Simulation summary

| crystal | symmetry | theory | result |
|---|---|---|---|
| Cu2MnHfS4 | Pm | r2SCAN+rVV10 | ρ 5.63 g cm⁻³; energy relative to the most stable decomposition products 16 meV per atom; atomization energy per atom 4.87 eV/atom |
| chalcopyrite silver gallium telluride | - | r2SCAN+rVV10 | effective hole mass m_h* along the direction of largest mass 0.52 m₀; energy separation to the next band at the valence band maximum 0.18 eV; smallest vertical gap to the next band up among states near the conduction band edge 1.27 eV; smallest energy separation to the next band among states near the valence band maximum 0.11 eV; magnitude of the exchange splitting of the conduction band edge 0.00 eV; absolute VBM offset between spin channels 0.00 eV |
| KBaNb₂N₄ | P2₁/m | DFT-r2SCAN | magnetic moment 0.00 Bohr magnetons per atom |
| IrBe₂Al | Fm3̄m | DFT-PBE | ρ 8.86 g cm⁻³; energy relative to the most stable decomposition products 197 meV per atom; atomization energy per atom 4.94 eV/atom; DOS(E_F) 0.35 per eV per atom |
| BaRhPdPt₃ | P6̄m2 | DFT-r2SCAN | E_form -0.45 eV/atom |
| NaCuZrS3 | Cmcm | DFT-r2SCAN | ρ 3.87 g cm⁻³; energy relative to the most stable decomposition products -17 meV per atom; atomization energy per atom 4.67 eV/atom |
| L12 TaRh₃ | - | DFT-r2SCAN | ρ 14.10 g cm⁻³; energy relative to the most stable decomposition products -104 meV per atom; atomization energy per atom 6.72 eV/atom; DOS(E_F) 0.47 per eV per atom |
| Cr3Si-type Nb₃Pt | - | r2SCAN, from the optical spectrum | Drude plasma frequency 2.81 eV |